Calculated properties

Within LDA, the (11-20) surface of NaNbO3 (R3c) (8.2 Å film) is found to have a conduction band minimum below the vacuum level of 4.28 eV.

An ultrathin sheet of monoclinic NbW₂S₆ (Cm, No. 8) (2 layers thick) was studied in PBE, where its vacuum work function equals 5.80 eV.